Formula & Case & Method & Remark & Result \\
\hline
monoclinic hafnium oxide & Si dopant on a Hf site, M$_{tot}$ = 0 μ_B at q = 0, M$_{tot}$ = 1 μ_B at q = -1, metastable state at q = 0 & DFT-HSE06 & from an extrapolated curve; such values missed their lab check & relaxation energy (charge -1, from the geometry of charge 0) 2.21 eV \\
low quartz (silica) & Cu in an interstitial position, M$_{tot}$ = 1 μ_B at q = 0, M$_{tot}$ = 0 μ_B at q = -1, metastable state at q = 0 & HISS & one charge is never the lowest (negative U); such values missed their lab check & relaxation energy (charge 0, from the geometry of charge -1) 1.21 eV; Huang Rhys factor (charge 0, from the geometry of charge -1) 39; effective phonon energy (charge 0, along the 0/-1 configuration coordinate) 24 meV; relaxation energy (charge -1, from the geometry of charge 0) 1.32 eV; Huang Rhys factor (charge -1, from the geometry of charge 0) 46; effective phonon energy (charge -1, along the 0/-1 configuration coordinate) 23 meV \\